{"formula": "rhombohedral WSn3S4Se4", "sg": "R3m", "xc": "r2SCAN meta-GGA", "reflectance at 589 nm [%]": 34.15, "optical constant n at 589 nm": 2.566, "k (589 nm)": 1.695, "optical constant n at 193 nm": 2.179, "k (193 nm)": 2.367}
{"formula": "orthorhombic IrB2", "sg": "Pmmn", "xc": "r2SCAN meta-GGA", "reflectance at 589 nm [%]": 53.48, "optical constant n at 589 nm": 2.409, "k (589 nm)": 3.016, "optical constant n at 193 nm": 2.309, "k (193 nm)": 1.629}